crystal & symmetry & case & functional & remark & ΔH$_{f}$ [eV per atom] \\
\hline
rhombohedral ordered InAl$_{0.5}$Ga$_{0.5}$O$_{3}$ & R3, no. 146 & - & PBEsol & doubtful: it includes the strain energy of another functional's geometry & -2.1 \\
rhombohedral ordered Sc$_{0.5}$In$_{0.5}$N & R$\bar{3}$m, no. 166 & - & LDA & doubtful: it includes the strain energy of another functional's geometry & -1.2 \\
TiTaMo & Imma & - & PET-OMAD-S (machine-learned potential) & - & 0.0 \\
PdPtSi2 & P21/m & 1 + 1 superlattice & PBEsol & - & -0.7 \\
Mg2Zn2S2SeTe & Pm & 1 + 1 superlattice & SCAN & doubtful: it includes the strain energy of another functional's geometry & -1.1 \\
MoTe$_{2}$ & - & 2D form & r2SCAN+rVV10 & - & -0.2 \\
orthorhombic YTaSiGe & Pmc2$_{1}$, no. 26 & 1 + 1 superlattice & PBEsol & - & -0.6 \\
PtSSe & - & sheet & rSCAN & doubtful: it includes the strain energy of another functional's geometry & -0.4 \\
monoclinic NaLiMgGeO$_{4}$ & Cm, no. 8 & 1 + 1 superlattice & PBEsol & - & -2.1 \\
trigonal ordered CdTe$_{0.5}$Se$_{0.5}$ & P3m1, no. 156 & - & PBE+D3(BJ) & - & -0.4 \\
monoclinic Ag$_{2}$InSn & P2/m, no. 10 & 1 + 1 superlattice & PET-OMat-S (machine-learned potential) & - & 0.0 \\
monoclinic Cd$_{2}$Hg$_{2}$Zn$_{2}$Se$_{3}$S$_{3}$ & Pc, no. 7 & 2 + 2 superlattice & PET-OMat-S (machine-learned potential) & - & -0.5 \\
rhombohedral ScYInGaN$_{4}$ & R$\bar{3}$m, no. 166 & 2 + 2 superlattice & SevenNet-l3i5 (machine-learned potential) & - & -0.8 \\
monoclinic Co$_{2}$PdPtNi$_{4}$ & P2/m, no. 10 & 1 + 1 superlattice & PET-OMat-S (machine-learned potential) & - & 0.0 \\
PbSiSnGe & Pm & 2 + 2 superlattice & PBE+D3(BJ) & doubtful: it includes the strain energy of another functional's geometry & 0.3 \\
trigonal ordered CdTe$_{0.25}$S$_{0.25}$Se$_{0.5}$ & P3m1, no. 156 & 1 + 1 superlattice & LAK & doubtful: it includes the strain energy of another functional's geometry & -0.8 \\